1. Mn<sub>2</sub>SCl<sub>2</sub> (#12): r2SCAN+rVV10 lattice constant a 6.305 Å, lattice constant b 3.655 Å, lattice constant c 8.786 Å
2. Au4InPbSb2 (Fmmm): DFT-r2SCAN lattice constant a 8.024 Å, lattice constant b 8.193 Å, lattice constant c 11.52 Å, density 11.87 g/cm³, mean distance to the nearest neighbour 2.848 Å, mean distance from Pb to its 6 nearest neighbours 2.893 Å
3. ZnSnCSe (I212121), As substituting for Se, 12.5% As: DFT-r2SCAN lattice constant a 5.201 Å, lattice constant b 5.265 Å, lattice constant c 11.32 Å, mean distance from the doped site to its 4 nearest neighbours 2.552 Å, change in volume per atom -0.271 %
4. Pt<sub>6</sub>Cu<sub>2</sub>Zn (#69): DFT-r2SCAN lattice constant a 3.890 Å, lattice constant b 11.26 Å, lattice constant c 11.69 Å, density 17.69 g/cm³, mean distance to the nearest neighbour 2.633 Å, mean distance from Cu to its 12 nearest neighbours 2.679 Å
5. MgIrP (#14): DFT-r2SCAN lattice constant a 5.336 Å, lattice constant b 5.174 Å, lattice constant c 7.510 Å, density 8.854 g/cm³, mean distance to the nearest neighbour 2.444 Å, β of the conventional cell 116.4 °
6. MgPt<sub>2</sub>Zn<sub>2</sub>Ga<sub>2</sub> (#166): DFT-r2SCAN lattice constant a 4.330 Å, lattice constant c 20.54 Å
7. Cu<sub>2</sub>CdGeS<sub>3</sub>Te (#8), Cl<sub>S</sub> (site 1 of 2), 1 out of 12: DFT-r2SCAN lattice constant a 7.927 Å, lattice constant b 7.900 Å, lattice constant c 6.914 Å, mean distance from the doped site to its 4 nearest neighbours 2.614 Å, change in volume per atom 1.154 %
8. MgHf<sub>4</sub>InN<sub>2</sub> (#187): DFT-r2SCAN lattice constant a 3.234 Å, lattice constant c 15.00 Å, density 10.77 g/cm³, mean distance to the nearest neighbour 2.463 Å, shortest distance between two atoms 2.239 Å